DFT results

Cs2NdGdS4 (space group P-3m1)
functional: r²SCAN+rVV10
net magnetic moment excluding Nd 4f moments: 0.00 μB per formula unit

Li2CeNdO2Te2 (space group P4mm, #99)
functional: r²SCAN
net magnetic moment excluding Nd 4f moments: 0.00 μB per formula unit

Tl2CeNdS4 (space group P2/m, #10)
functional: r²SCAN+rVV10
net magnetic moment excluding Nd 4f moments: 0.00 μB per formula unit